Simulation summary

r²SCAN+SOC run on Ti₂Mo₂N₃ (space group I4/mmm, #139) finished: heat of formation = -1.19 eV/atom
r²SCAN run on alpha-NaAlO₂ finished: volume = 9.4 Å³/atom